Computed values

triclinic C20H10N2 (P-1), P = 6 GPa by RS-DDH => calculated smallest direct gap 1.536 eV
chalcopyrite AgAlSe2 (I-42d), -0.5% axial strain in the [001] direction by HSE03 => calculated smallest direct gap 2.126 eV, median energy of the optical transitions 6.264 eV; vs experimental value: unstrained AgAlSe2 (chalcopyrite, I-42d): band gap = 2.55 eV